DFT results

crystal & space group & case & method & density of states within about 0.4 eV of the Fermi energy [states/eV per atom] \\
\hline
Sn$_{5}$Te$_{6}$ & C2/m, No. 12 & P at the Te position (site 1 of 2), substitution level 1/18 & HSE & 0.431 \\